| compound | symmetry | case | functional | remark | result |
|---|---|---|---|---|---|
| KLaRu2O6 | P4/mmm | +4.5% shear strain between [100] and [001] | PBE | - | density of states within about 0.2 eV of the Fermi energy 0.704 states/eV per atom; strain energy 5.325 meV/atom; shear stress component 3.059 GPa |
| Co$_{3}$Ge$_{2}$Se$_{2}$ | R-3m, rhombohedral | - | PBEsol | - | density of states within about 0.2 eV of the Fermi energy 0.661 states/eV per atom |
| NiTe | R-3m, rhombohedral | - | rev-vdW-DF2 | - | density of states within about 0.2 eV of the Fermi energy 0.577 states/eV per atom; mean magnitude of the group velocity on the Fermi surface 5.932 10⁵ m/s |
| Ag$_{2}$NiSn | F-43m, cubic | - | rSCAN | - | density of states within about 0.2 eV of the Fermi energy 0.391 states/eV per atom; mean magnitude of the group velocity on the Fermi surface 8.589 10⁵ m/s |
| NbMoS4 | - | sheet | GFN1-xTB (tight binding) | - | density of states within about 0.2 eV of the Fermi energy 0.828 states/eV per atom |
| NaCu$_{4}$S$_{3}$ | P4/mmm, tetragonal | - | PBEsol | - | density of states within about 0.2 eV of the Fermi energy 0.395 states/eV per atom |
| Ga2NP | P-3m1 | on the lattice of Al2NP | rev-vdW-DF2 | - | density of states within about 0.2 eV of the Fermi energy 0.293 states/eV per atom; mean magnitude of the group velocity on the Fermi surface 10.05 10⁵ m/s |
| TiTaCoAl | Pmmm, orthorhombic | +3.38% shear strain between [001] and [100] | PBE | - | density of states within about 0.2 eV of the Fermi energy 1.040 states/eV per atom; mean magnitude of the group velocity on the Fermi surface 3.372 10⁵ m/s; strain energy 2.761 meV/atom; shear stress component 1.747 GPa |
| HfTi$_{2}$N$_{2}$O | I4mm, tetragonal | - | LAK | - | density of states within about 0.2 eV of the Fermi energy 0.449 states/eV per atom |
| InBGe | P63/mmc | - | optB88-vdW | doubtful: the k-mesh, or the interpolation on it, may be too coarse | density of states within about 0.2 eV of the Fermi energy 0.280 states/eV per atom |
| ordered W$_{0.5}$Mo$_{0.5}$ | Cmmm, orthorhombic | -3% biaxial strain in the (100) plane | RPBE | - | density of states within about 0.2 eV of the Fermi energy 0.545 states/eV per atom |
| CoNiGeSi | P21 | +1.2% uniaxial strain along [010] | LDA | - | density of states within about 0.2 eV of the Fermi energy 0.435 states/eV per atom; strain energy 0.978 meV/atom; stress along the uniaxial loading direction (positive for tension) 2.224 GPa |
| TaNb2C3 | I4/mmm | on the lattice of TaNb2N3 | PBE | - | density of states within about 0.2 eV of the Fermi energy 0.286 states/eV per atom |
| Mn$_{5}$FeSn$_{2}$ | Amm2, orthorhombic | at 15 GPa | PBE | doubtful | density of states within about 0.2 eV of the Fermi energy 0.693 states/eV per atom; spin polarization near the Fermi level 23.77 % |
| PdCd3 | Pm-3m | - | AM05 | - | density of states within about 0.2 eV of the Fermi energy 0.305 states/eV per atom; mean magnitude of the group velocity on the Fermi surface 12.17 10⁵ m/s |
| Ti$_{3}$Ir$_{3}$GeSi$_{2}$ | P-62m, hexagonal | - | r²SCAN+rVV10 | - | density of states within about 0.2 eV of the Fermi energy 0.584 states/eV per atom |